DFT results

Task: estimate the ωB97M-V//ωB97X-D3(BJ) result for the gas-phase dissociation TeH(vinyl)⁺ → TeH + C2H3⁺ (remark: not checked against measurements).
Answer: fragmentation energy at 0 K 2.83 eV

Q: What does HSE06 on r2SCAN+rVV10 geometries give for α-In2Se3-like monolayer Ga2S3 (at +1% biaxial strain, in a form with sixfold metals and the middle anion centred (AbCaB), on the polar form's lattice) (remark: not checked against measurements)?
A: The energy difference ΔE with respect to the polar phase is 538.55 meV per 5-atom cell.

Q: What does r2SCAN molecular dynamics give for one impact of a neutral 25 eV H atom on bare Cu(111) (incident along the normal, aimed at a point 0.1 Å from the highest Cu atom, on a line that passes 0.10 Å from Cu at the top and 1.36 Å from Cu 2.1 Å below the top, slab at 0 K, at the moment of the greatest force on the projectile) (remark: the pseudopotentials make the closest collision's repulsion too high; one trajectory, not a mean; leaves out the loss to the electrons, which may be larger)?
A: The instantaneous force on the projectile is 151.2 eV/Å, the projectile–Cu nearest-neighbor distance is 0.68 Å, the projectile position along the inward surface normal, with the highest host atom as zero is -0.66 Å and the projectile kinetic energy is 0.63 eV.

Task: estimate the transition-state theory on r2SCAN+rVV10 result for the reaction [C2H5O]* + Ru(tmm)(CO)3 → [C2H5O]Ru(tmm)(CO)2* + CO (Ru(tmm)(CO)3 = tricarbonyl(trimethylenemethane)ruthenium) at a full inhibitor layer of ethanol (bound by EtOH → C2H5O* + ½ H2; 6.7 per nm²), less one molecule per cell, on TiN(100) (clean surface) (lateral cell area 1.78 nm², under 10 Pa of gas) (remark: not checked against measurements; from a constrained structure, not a true saddle; the final products' energy is unknown; with estimated vibrations).
Answer: log10 of net reaction events per site per second at 150 °C, disregarding competing reactions -39.9, log10 of net reaction events per site per second at 250 °C, disregarding competing reactions -32.7 and log10 of net reaction events per site per second at 350 °C, disregarding competing reactions -27.8

Q: What does DFT-r2SCAN give for ZnO in P6_3mc (wurtzite, (10-10)[0001] shear, all other stress components relaxed) (remark: past the first instability in r2SCAN)?
A: The strain along the plane normal under 31.5% shear is -6.5 %, the strain along the plane normal under 32.6% shear is -7.0 % and the strain along the plane normal under 35% shear is -8.2 %.

Q: What does DD-r2SCAN give for As_Si-N_i in diamond cubic Si (lowest formation energy configuration for each q)?
A: The relaxation volume of the defect with charge 0 is 10.4 Å3, the biaxial strain coefficient of the defect formation energy ((001) plane, tensile positive), lowest value over all orientations, charge state 0 is -113 meV/%, the max. slope of formation energy vs. (001) biaxial tensile strain across orientational variants of the defect, charge 0 is -19 meV/%, the lowest slope of formation energy vs. tensile strain among defect orientations, uniaxial stress along [110], charge 0 is -99 meV/% and the strain derivative of the defect formation energy for uniaxial stress along [110] (tensile strain positive), charge state 0, maximum over defect orientations is 15 meV/%.

Q: What does r2SCAN+rVV10 give for the reaction O-H* + HfCl4 → O-HfCl3* + HCl (first ligand exchange) on hydroxylated bixbyite In2O3(111), with 3.4 bridging OH per nm² (1.78 nm² cell) (remark: the saddle may be that of another motion)?
A: The d(H–Cl) at the TS (bond formed) is 1.29 Å, the d(Hf–O) at the TS (bond formed) is 1.88 Å, the d(O–H) at the TS (bond cleaved) is 2.60 Å, the d(Hf–Cl) at the TS (bond cleaved) is 2.96 Å and the lower bound on the imaginary mode frequency at the first-order saddle point is 154 cm^-1.

Q: What does LC-ωPBE-D3(BJ)/SMD//B3LYP-D4 give for the aqueous cleavage of the Si-O bond of Si(CH3)3-OSi(OH)3 (a cluster model of a silylated oxide or low-k film) by two HF (microsolvated by 3 additional H2O, c(preassociated etchant) = 1 mol/L, direct path without an adduct) (remark: this method missed its lab check; the change with temperature is unreliable)?
A: The log10 of the per-bond transition state theory rate in s⁻¹ at 80 °C with 1 M preformed etchant complex is -2.9.

Task: estimate the ωB97X-D3(BJ) result for gaseous BCl(NMe2)⁻ (singlet, anion of: chloro(dimethylamido)boron).
Answer: ZPE 2.326 eV

Q: What does r2SCAN+rVV10 give for polar orthorhombic (Pca21) Hf0.5Zr0.5O2 with Y on 12.5% of the cation sites, Ge on 6.25% of the cation sites and compensating vacancies on 3.12% of the O sites (stress-free, one quasi-random Hf13Zr13Y4Ge2O62 cell)?
A: The ECN of Ge is 4.4, the mean bond distance of Ge to its bonded neighbours is 1.825 Å, the ECN of O is 3.1 and the mean bond distance of O to its bonded neighbours is 2.104 Å.

Task: estimate the HSE06 on r2SCAN geometries result for an In atom (neighbours O at 2.09, 2.14, 2.15, 2.18 and 2.31 Å; nearest metal Ga at 3.06 Å; 2.05 Å from the defect) at an O vacancy (charge +1; the missing O was bonded to 2 In and 1 Zn; nearest metals In at 2.0 Å, In at 2.1 Å, Zn at 2.1 Å, Ga at 2.9 Å and Zn at 3.4 Å) in amorphous InGaZnO4 (cooled at 3 K/ps) (remark: not checked against measurements; a learned potential made the glass; this method's Ga and In couplings were 30 to 70% too small in two measured radicals; the isotropic part lacks core polarization; this form is never the stable one in HSE06).
Answer: isotropic hyperfine interaction with the indium-115 nucleus 948 MHz, ¹¹⁵In hyperfine coupling tensor principal component (smallest in magnitude) 915 MHz, middle eigenvalue of the In-115 hyperfine matrix (ordered by magnitude) 920 MHz and principal ¹¹⁵In hyperfine coupling constant of greatest magnitude 1010 MHz

Q: What does ωB97M-V//ωB97X-D3(BJ) give for gaseous RhF6 (name: rhodium hexafluoride) (remark: spin-contaminated)?
A: The fluorine 2p content of the orbital vacated by vertical electron removal is 75 %, the rhodium 4d content of the orbital vacated by vertical electron removal is 24 % and the RMS radius of the orbital vacated by vertical ionization is 1.4 Å.

Task: estimate the B2GP-PLYP-D3(BJ)//ωB97X-D3(BJ) result for dissociative electron capture by gaseous SbH2Cl to give SbHCl⁻ and atomic hydrogen (remark: not checked against measurements).
Answer: Eth (thermochemical, 0 K) 1.03 eV

Q: What does RPBE//rev-vdW-DF2 give for a NO adlayer on the Al-terminated γ-TiAl(110) surface (slab cell with a surface area of 1.37 nm²) (remark: not checked against measurements; at best metastable in rev-vdW-DF2; the program warned about an electronic state)?
A: The E_ads per adsorbate at 11.7 nm⁻² (average, negative = bound) is -1.81 eV.

Task: estimate the rev-vdW-DF2 result for atomic H on the Si-terminated tetragonal MoSi2(112) surface (1.2 H atoms per nm², energetically preferred site).
Answer: h_H above the clean-surface top atomic plane 1.66 Å, distance from the hydrogen atom to its nearest silicon neighbor 1.51 Å and net Bader charge of H -0.58 e

Q: What does DFT-r2SCAN give for a W vacancy in a stack of amorphous Al2O3 between W(110) electrodes with 6.2 more O per nm² (interface 1, first electrode layer from the oxide, 2 oxygen and 6 tungsten neighbours, N = 8.8×10¹³ cm⁻²) (remark: one site in one model; includes a wider rearrangement of the stack; not checked against measurements)?
A: The formation energy at the electrode's Fermi level (against bcc W) is 1.16 eV.

Q: What does r2SCAN + a Boltzmann size-effect model give for ε-InAu3 ((111) surface on top, current in-plane and orthogonal to [10-1], single-crystal, purely diffuse surfaces, a the shorter of the a and b axes) (remark: not checked against measurements; its bulk resistivity comes from a calculation that missed its lab check)?
A: The resistivity at 295 K for a film thickness of 5 nm is 20.8 μΩ-cm, the resistivity at 295 K for a film thickness of 10 nm is 16.3 μΩ-cm and the resistivity at 295 K for a film thickness of 20 nm is 13.9 μΩ-cm.

Task: estimate the r2SCAN on r2SCAN+rVV10 geometries result for a (0001) slab in vacuum with 4 cation layers cleaved from bulk wurtzite GaN (space group P6_3mc) (2×2 cell, adsorbates: OH⁻ (positive face) and H⁺ (negative face), coverage 3 per 35 Å² on each face) (remark: not checked against measurements).
Answer: surface energy (mean of both faces, relative to the crystal and free H2O at 0 K) 0.19 J m⁻² and total energy referenced to the bulk P63mc wurtzite crystal and isolated H2O molecules (T = 0 K) 51.0 meV per cation

Q: What does a collision-limit estimate on CCSD(T)//PBE0-D3(BJ) give for the gas-phase reaction NbO(OH)3 → NbO(OH)2 + OH (remark: not checked against measurements)?
A: The log10(k∞,max/s⁻¹) at 200 °C is -35.9, the log10(k∞,max/s⁻¹) at 300 °C is -26.4 and the log10(k∞,max/s⁻¹) at 400 °C is -19.8.

Task: estimate the DFT-r2SCAN result for an O atom (bonded to 1 In and 3 Zn; to 1 In and 4 Zn without the defect; 3.95 Å from the defect) at interstitial H (charge +1; as a hydroxyl; nearest metals Zn at 2.4 Å, In at 2.5 Å, Zn at 2.6 Å, In at 2.7 Å and Zn at 2.7 Å) in indium zinc oxide (amorphous, 1 In per 1 Zn) (remark: such values missed their lab check; a learned potential made the glass; includes a lasting rearrangement of the glass).
Answer: ¹⁷O quadrupolar coupling constant C_Q 1.28 MHz and quadrupolar asymmetry parameter ηQ 0.39

Task: estimate the r2SCAN+rVV10 result for zinc blende AlN co-doped with 16.7% Mg and 16.7% Si on the cation sites (fully relaxed, single Al32Mg8Si8N48 SQS).
Answer: ECN of N 3.7 and mean bond distance of N to its bonded neighbours 1.873 Å

Task: estimate the transition-state theory on CCSD(T)//PBE0-D3(BJ) result for the gas-phase reaction AlI3 + HF → AlFI2 + HI (remark: not checked against measurements; the reactants first form a complex; the barrier from the reactants' complex may be much higher).
Answer: log10 of the reaction frequency per molecule (s⁻¹) in 100 Pa of co-reactant at 200 °C 5.6, log10 of the reaction frequency per molecule (s⁻¹) in 100 Pa of co-reactant at 300 °C 5.1 and log10 of the reaction frequency per molecule (s⁻¹) in 100 Pa of co-reactant at 400 °C 4.9

Task: estimate the LAK on r2SCAN geometries result for an O atom (bonded to 3 In and 1 Ga; 2.75 Å from the defect) at an O vacancy holding two H (charge 0; as two H on metals; the missing O was bonded to 2 In, 1 Ga and 1 Zn; nearest metals In at 2.1 Å, In at 2.1 Å, Ga at 2.3 Å, Zn at 2.8 Å and Ga at 3.3 Å) in amorphous In-Ga-Zn oxide (In:Ga:Zn = 3:1:2) (remark: such values missed their lab check; a learned potential made the glass; includes a lasting rearrangement of the glass).
Answer: ¹⁷O quadrupolar coupling constant C_Q -2.95 MHz

Task: estimate the DFT-r2SCAN result for S_O-F_i in monoclinic HfO2 (charge +1, on the O site with 3 Hf at 2.04 to 2.14 Å, atom: S with 1 O at 1.72 Å and 5 Hf at 2.39 to 3.10 Å, part of the defect).
Answer: ground-state q_Bader(S) -0.08 e